## Ge₄PbS₂Se₃ (R3m)
r2SCAN results
lowest zone-centre optic mode frequency (negative when imaginary): 31.40 cm-1

## Cu2CdSiS4 (Pmn21), -1.5% uniaxial strain along [010]
PBEsol results
lowest zone-centre optic mode frequency (negative when imaginary): 47.82 cm-1

## α-tin(II) sulfide, -2.25% uniaxial strain along [010]
PET-MAD-S 1.6 (machine-learned potential) results
lowest zone-centre optic mode frequency (negative when imaginary): 32.90 cm-1

## CuInPtTi (F4̄3m), on the lattice of TiNiCuIn
r2SCAN results
lowest zone-centre optic mode frequency (negative when imaginary): 128.9 cm-1

## AsGaInP (R3m)
r2SCAN results
lowest zone-centre optic mode frequency (negative when imaginary): 43.39 cm-1

## Ge₂Mo₅V (P4̄m2)
PBEsol results
lowest zone-centre optic mode frequency (negative when imaginary): 146.1 cm-1
ab-plane electron-phonon resistivity at room temperature: 20.05 micro-ohm cm
e-ph resistivity at room temperature (I ∥ c): 21.26 micro-ohm cm
dimensionless electron–phonon coupling λ_el-ph: 0.470
electron mean free path λ (300 K): 5.392 nm

## As₂Ga₅N₂Sb (R3m), +1% biaxial strain in the (0001) plane
SevenNet-0 (machine-learned potential) results
lowest zone-centre optic mode frequency (negative when imaginary): 29.64 cm-1

## Y3OsZn2 (P4/mmm)
r2SCAN results
lowest zone-centre optic mode frequency (negative when imaginary): 76.57 cm-1

## As₂Bi₃Ga₂In₃ (R3m)
PBEsol results
lowest zone-centre optic mode frequency (negative when imaginary): 20.41 cm-1

## W4GeSi7 (Pmm2)
SevenNet-l3i5 (machine-learned potential) results
lowest zone-centre optic mode frequency (negative when imaginary): 102.8 cm-1

## Al₄TiY (F4̄3m)
HSE06 results
lowest zone-centre optic mode frequency (negative when imaginary): 156.1 cm-1

## Ba2ZrTiSe6 (Fm-3m)
PBEsol results
lowest zone-centre optic mode frequency (negative when imaginary): -56.99 cm-1

## 2H-NbS2 (P63/mmc), -2.4% biaxial strain in the (0001) plane
rVV10 results
lowest zone-centre optic mode frequency (negative when imaginary): 31.70 cm-1

## Ca₂CuS₃ (Immm)
HSE06 results
lowest zone-centre optic mode frequency (negative when imaginary): 78.57 cm-1

## As₃GaIn₄P₂ (R3m), at 3 GPa
PBEsol results
lowest zone-centre optic mode frequency (negative when imaginary): 30.49 cm-1

## potassium tantalum oxide (Pm3̄m), +1.5% biaxial strain in the (110) plane
PBEsol results
lowest zone-centre optic mode frequency (negative when imaginary): -134.6 cm-1